Computed values

## CaN$_2$Cl$_2$ (C2/m)
r2SCAN+rVV10 results
E$_{form}$: -1.7 eV atom⁻¹

## SnAl$_3$Pd$_2$ (Pn$\bar{3}$m)
PET-OMAD-S (machine-learned potential) results
E$_{form}$: -0.6 eV atom⁻¹

## Sc$_3$C (P6$_3$/mcm)
DFT-PBEsol results
E$_{form}$: -0.2 eV atom⁻¹

## Ga$_4$InAlP$_2$Sb$_4$ (Cm)
PET-OMat-S (machine-learned potential) results
E$_{form}$: -0.1 eV atom⁻¹

## GaIn$_3$Sb$_4$ (Amm2)
mBEEF results
remark: doubtful: it includes the strain energy of another functional's geometry
E$_{form}$: -0.2 eV atom⁻¹

## Ta$_4$GeSn$_3$ (Cmmm)
DFT-PBEsol results
E$_{form}$: 0.2 eV atom⁻¹

## Au$_3$Ba$_2$Si (Pmm2)
BLYP results
E$_{form}$: -0.8 eV atom⁻¹

## NaK$_3$Te$_4$O$_{10}$ (Pm)
DFT-r2SCAN results
E$_{form}$: -1.3 eV atom⁻¹

## ScCsTe$_2$ (R$\bar{3}$m)
DFT-r2SCAN results
E$_{form}$: -1.5 eV atom⁻¹

## Mg2AsH (R-3m)
DFT-r2SCAN results
E$_{form}$: -0.3 eV atom⁻¹

## SnCuSr (P6$_3$/mmc)
DFT-HSE06 results
E$_{form}$: -0.4 eV atom⁻¹

## TiTlAuAg$_2$Te$_4$ (P$\bar{4}$2m)
MACE-MPA-0 (machine-learned potential) results
E$_{form}$: -0.3 eV atom⁻¹

## AuIr$_2$ScB$_2$ (Cmmm)
PET-OMat-S (machine-learned potential) results
E$_{form}$: -0.3 eV atom⁻¹

## AlB$_3$P$_2$As$_2$ (P3m1)
rev-vdW-DF2 results
E$_{form}$: -0.1 eV atom⁻¹

## Au$_2$Pd$_2$Sr$_2$Si$_3$Ge (C2)
DFT (LDA) results
E$_{form}$: -0.7 eV atom⁻¹

## GaAuS$_2$ (I$\bar{4}$2d)
DFT-HSE06 results
E$_{form}$: -0.5 eV atom⁻¹

## SnGaAgSe$_4$ (I$\bar{4}$)
DFT (LDA) results
E$_{form}$: -0.4 eV atom⁻¹

## Sc3CuO (Pm-3m)
SevenNet-l3i5 (machine-learned potential) results
E$_{form}$: -1.4 eV atom⁻¹

## AgNi$_2$Ru (R$\bar{3}$m)
r2SCAN-L results
remark: doubtful: it includes the strain energy of another functional's geometry
E$_{form}$: 0.2 eV atom⁻¹

## YNbO4 (C2/m)
optPBE-vdW results
E$_{form}$: -3.4 eV atom⁻¹

## AuIn (P-1)
OFR2 results
remark: doubtful: it includes the strain energy of another functional's geometry
E$_{form}$: -0.2 eV atom⁻¹
measured: AuIn (phase not stated): formation enthalpy -10.8 kcal/mol (298.15 K)

## IrTa$_3$Zr$_2$ (R$\bar{3}$m)
DFT-HSE06 results
remark: doubtful: it includes the strain energy of another functional's geometry
E$_{form}$: -0.5 eV atom⁻¹

## TiVB4 (Immm)
RPA@r2SCAN results
E$_{form}$: -0.9 eV atom⁻¹

## SnPt$_3$Ti$_3$Si$_2$ (Imm2)
LAK results
remark: doubtful: it includes the strain energy of another functional's geometry
E$_{form}$: -0.9 eV atom⁻¹